[PBEsol ΔSCF on r2SCAN+rVV10 geometries] Si0.5Ge0.5(100)-2×1 with 1 ML of H (one on every dimer atom), surface Ge atom (bonded to H and 2 Si, and to F of the adsorbate; level with the adsorbate-free surface's top heavy atom) beside reacted XeF2 (split into Xe (with no bond to the surface), F (on Si) and F (on Ge)), coverage 0.82 per nm² (remark: its lab check passed, but had no case like this; one random arrangement of the alloy; a 3p hole stands in for the 3d one; other products may be lower): Ge 3d5/2 XPS peak position on a binding-energy scale zeroed at the adsorbate-free surface's vacuum level and calibrated with one measured line = 34.63 eV, Ge 3d5/2 chemical shift referenced to the substrate's own Ge 3d5/2 line = 0.94 eV